Computed values

C18H10Cl2N2O4 in P21/c by r²SCAN+D3(BJ) => lowest optical phonon at the zone centre (negative if imaginary) 27.05 cm⁻¹
PdSc2Si2 in C2/m, -1.2% uniaxial strain along [001] by DFT (r2SCAN) => energy relative to the unstrained cell 1.317 meV/atom, uniaxial stress, positive in tension -2.037 GPa